First-principles data

* Ti6Ni2N (C2/m), (100) face, film thickness 10.1 Å: r²SCAN surface energy 2.58 J/m2
* cesium ozonide (P21/c), (001) face, film thickness 7.7 Å: HSE (remark: doubtful: it includes the strain energy of another functional's geometry) surface energy -0.01 J/m2